{"formula": "MgGeTe2", "sg": "R-3m", "xc": "r2SCAN+rVV10", "electron density-of-states effective mass [mₑ]": 0.68, "effective density of states at the conduction band edge at 300 K [cm^-3]": 1.4e+19, "ΔE to next CB [eV]": 2.54, "effective mass (holes) [mₑ]": 0.68, "hole density-of-states effective mass [mₑ]": 1.3, "effective density of states at the valence band edge at 300 K [cm^-3]": 3.9e+19}
{"formula": "Na2SrNpTe4", "sg": "P2/m", "xc": "r2SCAN+rVV10", "electron density-of-states effective mass [mₑ]": 5.1, "effective density of states at the conduction band edge at 300 K [cm^-3]": 2.9e+20, "energy offset of the next same-spin conduction band [eV]": 0.02, "effective mass (holes) [mₑ]": 1.0, "hole density-of-states effective mass [mₑ]": 1.8, "effective density of states at the valence band edge at 300 K [cm^-3]": 5.9e+19}
{"formula": "CsKMgCl4", "sg": "P2_1/m", "xc": "r2SCAN+rVV10", "electron density-of-states effective mass [mₑ]": 0.42, "effective density of states at the conduction band edge at 300 K [cm^-3]": 6.8e+18, "ΔE to next CB [eV]": 1.46, "effective mass (holes) [mₑ]": 2.3, "hole density-of-states effective mass [mₑ]": 6.0, "effective density of states at the valence band edge at 300 K [cm^-3]": 3.7e+20}
{"formula": "Sn2SeBrCl", "sg": "P2/c", "xc": "r2SCAN+rVV10", "electron density-of-states effective mass [mₑ]": 0.35, "effective density of states at the conduction band edge at 300 K [cm^-3]": 5.2e+18, "ΔE to next CB [eV]": 0.60, "effective mass (holes) [mₑ]": 0.31, "hole density-of-states effective mass [mₑ]": 0.37, "effective density of states at the valence band edge at 300 K [cm^-3]": 5.7e+18}